First-principles data

Q: What does rev-vdW-DF2 give for substitutional Sb at the B site with an adjacent H adatom in a freestanding h-BN monolayer (remark: the conduction band edge is a weakly bound state; such values missed their lab check)?
A: The transition level below conduction band (+1/0) is 3.51 eV and the transition level below conduction band (0/-1) is 0.83 eV.

Q: What does r²SCAN give for a pair of substitutional molybdenum (replacing ruthenium) and interstitial hydrogen atoms in Ru (ruthenium metal) in #194 (96 atoms in the defect-free supercell)?
A: The Mo-H distance (in the most stable configuration found) is 1.99 Å.

Task: estimate the r²SCAN+rVV10 on r²SCAN geometries result for the recoil ejection of Hf from the surface of amorphous HfO2 with 6.7 OH per nm², then modified (OH replaced by Br: 3.3 per nm²) (kick along the outward normal to the Hf atom, which has 5 Hf-O and 2 Hf-Br bonds to the surface and lies 3.55 Å below the highest atom, 1.19 nm² cell at 0 K) (remark: not checked against measurements; a learned potential made the glass).
Answer: frozen-atom removal energy (to take neutral Hf far away with every atom frozen) 23.93 eV

Q: What does LAK with a full core hole on r²SCAN geometries give for an O atom (neighbours Ga at 1.88 Å (which has 4 O), Zn at 2.00 Å (4 O), Zn at 2.06 Å (4 O), In at 2.37 Å (7 O)) in amorphous In-Ga-Zn oxide (In:Ga:Zn = 1:2:1) (defect-free, quenched sample 5, 1 eV broadening, energy scale calibrated to ZnO's measured peak) (remark: not checked against measurements; a learned potential made the glass)?
A: The peak cross-section of the O K-edge absorption (1st of 3 peaks) is 1.08 Mb, the peak cross-section of the O K-edge absorption (2nd of 3 peaks) is 1.13 Mb and the peak cross-section of the O K-edge absorption (3rd of 3 peaks) is 0.40 Mb.

Task: estimate the PBEsol ΔSCF on r²SCAN+rVV10 geometries result for a surface O atom (bonded to Ta, and to Si of the adsorbate; accepting an H bond from O; 1.1 Å below the adsorbate-free surface's top heavy atom) beside reacted SiH2Cl2 (split into ClH2Si (on O) and Cl (on Ta)) on amorphous Ta2O5 with 4.7 OH per nm² (coverage 0.79 per nm²) (remark: its lab check passed, but had no case like this; one small patch, and a learned potential made the glass; the surface is metastable, as it has a lower form; other products may be lower).
Answer: core-level O 1s binding energy (from the vacuum level of the adsorbate-free surface, calibrated to one measured line) 535.81 eV and core-level O 1s binding-energy shift (relative to the substrate's own line) 0.47 eV

Q: What does HSE06 on r²SCAN geometries give for B on Ga's site at the As core of the 30° Shockley partial in GaAs in F-43m (Burgers vector 1/6⟨112⟩, line along ⟨110⟩, glide plane (111), core structure: glide set, with its core atoms paired along the line, one defect per 16.0 Å of line) (remark: not checked against measurements)?
A: The most stable charge state (at the core, Fermi level at mid-gap) is 0.00 e and the most stable charge state (in the bulk, Fermi level at mid-gap) is 0.00 e.

Q: What does LC-ωPBE-D3(BJ)/SMD//B3LYP-D4 give for the cleavage of the Si–Si bond in the Si cluster model SiH(SiH3)2-SiH3 by HF in water (no additional explicit waters, 1 M etchant, direct pathway without adduct formation) (remark: this method missed its lab check)?
A: The Gibbs energy of the reactant complex relative to the separated reactants (25 °C) is 17.7 kJ/mol, the Gibbs energy of the transition state relative to the separated reactants (Si-F forms, Si-Si breaks and H transfer, 25 °C) is 192.4 kJ/mol and the Gibbs energy of the product complex relative to the separated reactants (25 °C) is -53.1 kJ/mol.

Task: estimate the RPBE at r²SCAN's lattice result for Si on Y's site next to interstitial O in cubic Y2O3 in Ia-3 (charge -1, C1 symmetry).
Answer: mean distance from Si to 4 O neighbours (for the defect's Si) 1.659 Å and bond length O-Si (the shortest at the defect) 1.641 Å

Task: estimate the ωB97M-V/SMD//B3LYP-D4 result for the aqueous cleavage of the Sn-O bond of SnF3-OSn(OH)3 (a cluster model of SnO2) by HCl (3 further explicit waters, etchant at 1 mol/L, its parts already together, a path on which the metal first binds the new group) (remark: this method missed its lab check; the metal has fewer neighbors than in many solids, so may react far more easily than its film; the metal may hold too few waters; ωB97M-V's barriers on metals are below measured ones; forms with a further bridge, which can be much lower, were left out).
Answer: gas-phase electronic part of the Gibbs energy barrier at 25 °C 25.8 kJ/mol, continuum solvation part of the Gibbs energy barrier at 25 °C 39.3 kJ/mol, zero-point part of the Gibbs energy barrier at 25 °C 0.2 kJ/mol, thermal enthalpy part of the Gibbs energy barrier at 25 °C -1.8 kJ/mol and entropic (-TΔS) part of the Gibbs energy barrier at 25 °C 3.6 kJ/mol

Task: estimate the HSE result for oxygen vacancy with 2 incorporated fluorine atoms near the interface of amorphous La2O3 on amorphous SiO2 (z = 0.5 Å into amorphous La2O3, with z = 0 at interface 1) (remark: one site in one model; one charge is only metastable; the glass itself may hold the carrier; this method missed its lab check).
Answer: transition level above valence band of amorphous La2O3 (0/-1) 4.75 eV

Task: estimate the r²SCAN with semicore states result for an O atom (bonded to 2 In and 1 Ga at 1.86 to 2.20 Å) in amorphous In-Ga oxide (In:Ga = 3:1) (defect-free, quenched sample 7) (remark: such values missed their lab check; a learned potential made the glass).
Answer: quadrupole coupling C_Q of ¹⁷O 5.47 MHz

Q: What does r²SCAN give for a Si vacancy with added 3 H near the interface of Si2N2O on Si(001) (3.5 Å from interface 1 on the Si side) (remark: one site in one model; shallow levels aren't counted; includes a wider rearrangement of the stack; a broken-symmetry spin state)?
A: The stable charge with the Fermi level at the VBM of Si is 1 e and the stable charge with the Fermi level at the CBM of Si is 0.00 e.

Task: estimate the RPBE at r²SCAN's lattice result for a complex of a substitutional yttrium impurity at the zirconium site and a substitutional nitrogen impurity at the oxygen site in monoclinic zirconium oxide (charge +3, at a 3-fold site of O, C1 symmetry, local vibrational mode: the highest of 2) (remark: its lab check passed, but had no case like this).
Answer: harmonic wavenumber 1089 cm-1

Q: What does transition-state theory on HSE06-D3(BJ)//r²SCAN+rVV10 give for the reaction O-SnBr3* + H2O → O-SnBr2(OH)* + HBr (co-reactant's ligand exchange; following O-H* + SnBr4 → O-SnBr3* + HBr; the grafted Sn is bonded to one O and one OH of the surface) on hydroxylated bixbyite In2O3(111) with 3.4 bridging OH/nm² (in-plane supercell area 1.78 nm²) (remark: r2SCAN+rVV10 missed its lab check on barriers; a higher saddle may lie on the way; a lower path may exist; the barrier may be largely the molecule's release from another site; the products lie above the transition state)?
A: The log10 of the rate of crossing the barrier in s⁻¹ (from the gas at 1 Torr, per free site, 200 °C) is -2.4, the log10 of the rate of crossing the barrier in s⁻¹ (from the gas at 1 Torr, per free site, 300 °C) is -1.4, the log10 of the rate of crossing the barrier in s⁻¹ (from the gas at 1 Torr, per free site, 400 °C) is -0.7, the log10 of the rate constant of crossing the barrier in s⁻¹ (from the adsorbed state, 100 °C) is -5.8, the log10 of the rate constant of crossing the barrier in s⁻¹ (from the adsorbed state, 200 °C) is -1.6 and the log10 of the rate constant of crossing the barrier in s⁻¹ (from the adsorbed state, 300 °C) is 1.1.

Q: What does rev-vdW-DF2 give for the band of the Si-H stretch of SiH3 bonded to C (the lower in wavenumber of 2 such; 2 modes per cell) at the reacting site after the step SiH4(g) → SiH3* + H* (at the two atoms of one dimer (bare Si and bare C)) on bare Si(001)-2×1 (2.4 nm² per periodic cell) (remark: another conformer than in r2SCAN+rVV10; the product may have lower forms)?
A: The harmonic wavenumber (intensity-weighted mean) is 2115 cm-1.

Q: What does HSE give for Mg on In's site next to a vacancy of P in zinc-blende InP in F-43m (charge +1, spin 1/2, about C3v symmetry, nucleus: P with 4 In at 2.55 to 2.56 Å, 6.29 Å from the atom with the most spin, mean of 3 alike) (remark: this charge is never the stable one; the isotropic part lacks core polarization)?
A: The principal ³¹P hyperfine value (smallest in size) is 8.72 MHz, the principal ³¹P hyperfine value (middle in size) is 8.89 MHz and the principal ³¹P hyperfine value (largest in size) is 16.9 MHz.

Task: estimate the r²SCAN result for a Ga atom (bonded to 4 O; 3.96 Å from the defect) at an O vacancy holding two H (charge 0; as two H on metals; the missing O was bonded to 3 Ga; nearest metals Ga at 1.8 Å, Ga at 1.9 Å, Ga at 2.0 Å, Ga at 2.8 Å and Ga at 3.2 Å) in glassy Ga2O3 (remark: not checked against measurements; a learned potential made the glass; with the core hole its sign may differ).
Answer: initial-state Ga 1s binding-energy shift (relative to its element's mean in the defect-free film) -0.01 eV and initial-state Ga 1s binding-energy shift (relative to the same atom without the defect) -0.05 eV

Q: What does PBEsol on HSE06 geometries give for a complex of hydrogen in an interstitial position and a substitutional zirconium impurity at the aluminum site in alpha-aluminium oxide (charge -1, spin 1/2, about C1 symmetry, nucleus: Zr with 1 H at 1.77 Å and 6 O at 2.07 to 2.22 Å, part of the defect and with the most spin) (remark: hardly checked against measurements for such a metal; the orbital term is left out, and may be large; the isotropic part lacks core polarization)?
A: The axial ⁹¹Zr hyperfine coupling b (A∥ = a + 2b) is 25.2 MHz.

Task: estimate the GGA-PBEsol result for a 3-atom Zn cluster on bare MgO(100) (lowest form found, unreacted with the surface) (remark: the same calculation in r2SCAN+rVV10 missed its lab check).
Answer: binding energy per atom against isolated adatoms (positive if bound) 0.22 eV, energy to detach one atom as an isolated adatom 0.51 eV, energy per atom relative to the bulk metal 1.17 eV and binding energy per atom against free atoms (positive if bound) 0.41 eV

Task: estimate the ωB97X-D3(BJ) result for the gas-phase TS for protolytic formation of Sn(CH3)3Br from Sn(CH3)4 and HBr with release of CH4 (on the singlet potential energy surface).
Answer: Sn-C distance (breaking bond) 2.31 Å, Sn-C Mayer bond order (breaking bond) 0.65, H-Br distance (breaking bond) 1.75 Å, H-Br Mayer bond order (breaking bond) 0.51, Sn-Br distance (forming bond) 3.24 Å and Sn-Br Mayer bond order (forming bond) 0.21

Task: estimate the r²SCAN result for an O atom (bonded to 3 In; 3.22 Å from the defect) at an O vacancy holding two H (charge +2; as one H on metal and a hydroxyl; the missing O was bonded to 2 Ga; nearest metals Ga at 1.8 Å, Ga at 2.0 Å, Ga at 2.7 Å, In at 3.3 Å and In at 3.5 Å) in amorphous In-Ga oxide (In:Ga = 1:2) (remark: such values missed their lab check; a learned potential made the glass).
Answer: quadrupole coupling C_Q of ¹⁷O 4.31 MHz and field-gradient asymmetry η 0.15

Task: estimate the harmonic transition-state theory on RPBE//rev-vdW-DF2 result for the loss of one H atom from adsorbed (CH3)2NNH2 to the Rh(111) surface, leaving CH3N(CH2)NH2* and H*, at a PF3 precoverage of 3.0 per nm² (slab cell with a surface area of 1.01 nm²) (remark: the barrier may be too high, as the path starts above the reactants' lowest state; the layer rearranges into a higher form than its reference, and a lower one may exist; may be too fast, as any rise to the separated fragments isn't counted).
Answer: log10 of the forward rate constant in s⁻¹ (200 °C) 0.2, log10 of the forward rate constant in s⁻¹ (300 °C) 2.5 and log10 of the forward rate constant in s⁻¹ (400 °C) 4.2

Task: estimate the r²SCAN+rVV10 result for a Mg atom (in C5H5Mg; bonded to 5 C, and to 2 O of the surface) of the adsorbed product of the step O-H* + MgCp2 → O-Mg(C5H5)* + CpH on Ge(100)-(2×1), with one OH and one H on each dimer, and every OH on the same side of the row (coverage 0.78 per nm²) (remark: the product may have lower forms).
Answer: shortest bond length Mg-C 2.33 Å, longest bond length Mg-C 2.39 Å, shortest bond length Mg-O (to the surface) 1.88 Å, longest bond length Mg-O (to the surface) 2.04 Å and height above the adsorbate-free surface's top heavy atom 0.9 Å

Task: estimate the transition-state theory on RPBE with r²SCAN+rVV10's prefactor result for a V adatom on Ag(111) (remark: the same calculation in r2SCAN+rVV10 missed its lab check on barriers; only a scale, as the barrier is under 3 kT).
Answer: rate per path of hopping in the easiest direction (25 °C) 6.5e+11 s⁻¹, rate per path of hopping in the easiest direction (100 °C) 7.8e+11 s⁻¹, rate per path of hopping in the easiest direction (250 °C) 9.8e+11 s⁻¹ and rate per path of hopping in the easiest direction (400 °C) 1.1e+12 s⁻¹

Task: estimate the r²SCAN result for an O atom (bonded to 3 In and 1 Zn; 2.64 Å from the defect) at an O vacancy with one H 2.5 Å away (charge -1; as H on metal; the missing O was bonded to 2 In and 1 Ga; the metals nearest to the vacant site are In at 1.4 Å, Ga at 1.6 Å, In at 2.2 Å, In at 3.2 Å and In at 3.5 Å) in a-In–Ga–Zn–O with cation ratio In:Ga:Zn = 10:1:1 (remark: such values missed their lab check; a learned potential made the glass; metals trap two of the electrons, and in HSE06 such forms are almost never as stable as charge +1).
Answer: quadrupole coupling C_Q of ¹⁷O 3.35 MHz and field-gradient asymmetry η 0.40

Q: What does HISS give for a complex of hydrogen in an interstitial position and the nitrogen vacancy in beta-trisilicon tetranitride (N site with Si coordination number 3 and average bond distance 1.73 Å, supercell moment 1 μB for charge +1, 0 μB for charge 0, metastable atomic arrangement for charge 0) (remark: one charge is never the lowest (negative U); a lower electronic state was found; such values missed their lab check)?
A: The vertical emission energy if radiative (electron capture at charge +1) is 2.64 eV, the vertical photoionization energy (electron release from charge 0) is 5.84 eV, the vertical emission energy if radiative (hole capture at charge 0) is 0.78 eV and the vertical photoionization energy (hole release from charge +1) is 3.99 eV.

Q: What does binary-encounter-Bethe (BEB) theory on G0W0 levels//ωB97X-D3(BJ) give for gaseous TiCpH3 (name: (cyclopentadienyl)trihydridotitanium) (remark: not checked against measurements)?
A: The total electron-impact ionization cross section at 70 eV is 16.9 Å², the total electron-impact ionization cross section at 100 eV is 16.4 Å², the total electron-impact ionization cross section at 200 eV is 12.9 Å², the total electron-impact ionization cross section at 500 eV is 7.56 Å² and the total electron-impact ionization cross section at 1000 eV is 4.58 Å².

Q: What does r²SCAN+rVV10 give for the reaction O-H* + Al(OiPr)3 → O-Al(OiPr)2* + iPrOH (first ligand exchange) on α-cristobalite SiO2(101) with a single-silanol density of 4.9 nm⁻² (A_cell = 1.63 nm²)?
A: The computed gap of the thin slab with its surface states (before the step) is 6.71 eV, the computed gap of the thin slab with its surface states (at the transition state) is 5.23 eV and the computed gap of the thin slab with its surface states (after the step, with any gaseous product gone) is 5.36 eV.

Task: estimate the harmonic transition-state theory on optB88-vdW//rev-vdW-DF2 result for Si3H8* dissociation to SiH3SiH2SiH2* + H* on the (100) face of Ni-terminated δ-Ni2Si, axes chosen so that b < a < c, carrying 13.4 Si per nm² (slab cell with a surface area of 1.05 nm²) (remark: the same calculation in rev-vdW-DF2 missed its lab check on clean surfaces' barriers; the surface itself rearranges).
Answer: log10 of the forward rate constant in s⁻¹ (200 °C) 4.7, log10 of the forward rate constant in s⁻¹ (300 °C) 5.9, log10 of the forward rate constant in s⁻¹ (400 °C) 6.8, log10 of the backward rate constant in s⁻¹ (300 °C, per site at unit coverages) -3.9 and log10 of the reaction probability per collision from the gas (300 °C) -4.6

Q: What does r²SCAN give for interstitial H near the interface of HfO2 on Ge(001) (3.9 Å into the Ge from interface 1, the upper (001) face of Ge against HfO2, bonded to 1 Ge at charge +1, bonded to 1 Ge at charge -1, Fermi level at the VBM of Ge, against H2 molecules) (remark: one site in one model; its depth differs with its charge; not checked against measurements)?
A: The formation energy (charge -1) is 1.46 eV.

Task: estimate the HSE result for a regular N atom (as a self-trapping site) near the interface of SiO2 on Si3N4 (6.2 Å from interface 2 in a-Si3N4, coordinated by 3 Si) (remark: one site in one model; one charge is only metastable; the glass itself may hold the carrier; the carrier is trapped on other atoms nearby; this method missed its lab check).
Answer: vertical level above valence band of amorphous Si3N4 (charge +1 to 0) 0.90 eV, relaxation energy after the vertical transition (charge +1 to 0) 0.93 eV and mass-weighted displacement ΔQ between the charge states (+1/0) 1.4 amu^½ Å

Task: estimate the harmonic transition-state theory on RPBE//rev-vdW-DF2 result for the splitting of adsorbed H2 into 2 adsorbed hydrogen atoms on the molybdenum (321) surface carrying 1.8 C6H6 species per square nanometer (slab cell with a surface area of 1.67 nm²).
Answer: log10 of the backward rate constant in s⁻¹ (300 °C, per site at unit coverages) 2.7 and log10 of the reaction probability per collision from the gas (300 °C, if the layer doesn't block it) -1.7